First-principles data

At the HSE06//r²SCAN+rVV10 level, the removal of one surface atom as GeCl(g) on Ge(111), with one Cl on each top Ge atom, after adsorbing 1.6 Cl per nm² (1.25 nm² cell) (remark: not checked against measurements; a rebuilt layer, which a real surface needn't reach; an upper bound) shows an energy cost of removal at the easiest site found, with any ligands abstracted from the surface of 3.51 eV.

At the rev-vdW-DF2//r²SCAN+rVV10 level, the removal of one surface atom as SiCl4(g) on Cl-for-H exchanged 4H-SiC(000-1) (6.1 per nm²) starting from one H on every top C (0.98 nm² cell) (remark: not checked against measurements; an upper bound; on the hexagonally stacked one of this polytype's two terraces) shows an energy cost of removal at the easiest site found, with any ligands abstracted from the surface of 3.44 eV.

According to r²SCAN+rVV10, the removal of one surface atom as NO(g) on initially bare (100) surface of ZrN after N→O exchange of 2.4 per nm² (0.84 nm² cell) (remark: not checked against measurements; an upper bound) has an energy cost of removal at the easiest site found, with any ligands abstracted from the surface of 10.46 eV.